Simulation summary

Calculations on holes in ScAsS3 (Pnma) with r2SCAN+SOC (remark: The undoped crystal's own electrons and holes change the coefficient by 10 μV/K or more up to 10¹⁸ per cm³ at 900 K, and the second set's often at heavier doping and lower temperature too. Those values hang on the gap, and on giving electrons and holes the same relaxation time. r2SCAN usually makes a gap too narrow. HSE06 gives these bands a gap of 1.58 eV) yield a Seebeck coefficient at 900 K and a carrier concentration of 1e+18 cm⁻³ of 228 μV/K, a Seebeck coefficient at 900 K and a carrier concentration of 1e+19 cm⁻³ of 501 μV/K, a Seebeck coefficient at 900 K and a carrier concentration of 1e+20 cm⁻³ of 313 μV/K and a Seebeck coefficient at 900 K and a carrier concentration of 1e+21 cm⁻³ of 130 μV/K.